* orthorhombic Au1 Nb2 Ta1 (#65), gap: HSE06: Meep, on r²SCAN mask's difference in best focus between two pitches 10.5 nm, contrast of the mask's dense lines 91.4 %
* orthorhombic Ba3 Ir1 (#62), gap: HSE06: Meep, on r²SCAN mask's difference in best focus between two pitches 17.1 nm, contrast of the mask's dense lines 95.9 %
* rhombohedral Bi1 Sc3 Te2 (#166), gap: HSE06: Meep, on r²SCAN+rVV10 mask's difference in best focus between two pitches 6.8 nm, contrast of the mask's dense lines 95.1 %
* orthorhombic Al5 Cu5 Sc2 (#47), gap: HSE06: Meep, on r²SCAN mask's difference in best focus between two pitches 14.3 nm, contrast of the mask's dense lines 92.6 %
* orthorhombic Ag2 Se1 Sn1 Te2 (#36), gap: HSE06: Meep, on r²SCAN with the gap of HSE06 mask's difference in best focus between two pitches 6.4 nm, contrast of the mask's dense lines 96.0 %
* monoclinic N5 Th6 (#12), gap: HSE06: an index that was given by hand (remark: with an index that was given by hand) mask's difference in best focus between two pitches 7.9 nm, thickness for an optical density of 3 at 193 nm 55 nm, contrast of the mask's dense lines 99.0 %, film's refractive index n at 193 nm 2.72, film's extinction coefficient k at 193 nm 1.85
* Zr2Pd2In (P4/mbm), gap: HSE06: Meep, on r²SCAN mask's difference in best focus between two pitches 10.9 nm, contrast of the mask's dense lines 92.1 %
* tetragonal O4 Pt1 Sc2 (#139), gap: HSE06: an index that was given by hand (remark: with an index that was given by hand) mask's difference in best focus between two pitches 10.2 nm, thickness for an optical density of 3 at 193 nm 74 nm, contrast of the mask's dense lines 99.9 %, film's refractive index n at 193 nm 4.30, film's extinction coefficient k at 193 nm 1.28
* HfGe2 (Cmcm), gap: HSE06: Meep, on r²SCAN mask's difference in best focus between two pitches 9.9 nm, contrast of the mask's dense lines 90.8 %
* ZrAuGa (P-6m2), gap: HSE06: Meep, on r²SCAN mask's difference in best focus between two pitches 8.3 nm, contrast of the mask's dense lines 93.0 %
* cubic Au (#225), gap: HSE06: Meep, on r²SCAN mask's difference in best focus between two pitches 6.6 nm, contrast of the mask's dense lines 99.5 %
* hexagonal As2 Ca1 Gd1 Pd2 (#194), gap: HSE06: an index that was given by hand (remark: with an index that was given by hand) mask's difference in best focus between two pitches 7.0 nm, thickness for an optical density of 3 at 193 nm 69 nm, contrast of the mask's dense lines 96.3 %, film's refractive index n at 193 nm 1.55, film's extinction coefficient k at 193 nm 1.58
* trigonal Co6 Ga5 In1 (#164), gap: HSE06: Meep, on r²SCAN mask's difference in best focus between two pitches 6.0 nm, contrast of the mask's dense lines 93.5 %
* half-Heusler HoPtSb, gap: own: Meep, on r²SCAN+rVV10 mask's difference in best focus between two pitches 5.7 nm, contrast of the mask's dense lines 95.8 %
* tetragonal Er1 Mn4 Si4 Zr1 (#123), gap: HSE06: Meep, on r²SCAN mask's difference in best focus between two pitches 5.4 nm, contrast of the mask's dense lines 96.6 %
* monoclinic Fe1 Si2 Ti2 (#12), gap: HSE06: Meep, on r²SCAN mask's difference in best focus between two pitches 5.6 nm, contrast of the mask's dense lines 95.9 %